Within optB86b-vdW, Sr3NbFe2Se9 [P-3m1] is found to have a net magnetization of 0.42 μB/atom.